mercury(II) selenide in P4_2/mnm
functional: r²SCAN+D4
density: 7.55 g/cm^3
electronic DOS g(EF): 0.006 per eV per atom
measured: HgSe (zincblende, F-43m): density 8.24 g/cm³

Li6BeO4 in C2/c
functional: r2SCAN meta-GGA
density: 2.21 g/cm^3
energy relative to the most stable decomposition products: 51 meV/atom
cohesive energy per atom: 4.36 eV atom⁻¹

B2 WMo
functional: r2SCAN meta-GGA
density: 14.74 g/cm^3
energy relative to the most stable decomposition products: -5 meV/atom
cohesive energy per atom: 6.81 eV atom⁻¹
electronic DOS g(EF): 0.45 per eV per atom

Pb2ScSbO6 in R3
functional: revTPSS
density: 6.68 g/cm^3